DFT results

DFT-PBEsol gives Hf5FeAg4 (No. 123) a theoretical bandgap of 0.0 eV.
DFT-HSE06 predicts that carbon dioxide (No. 64) has a theoretical bandgap of 8.4 eV.
mTASK predicts that C14N2H6TeSe (No. 1) has a theoretical direct band gap of 2.101 eV.
r2SCAN+D3(BJ) predicts that C26H34N4 (No. 2) (at 3 GPa) (remark: doubtful: the cell isn't fully relaxed) has a CBM effective mass of 1.53 mₑ.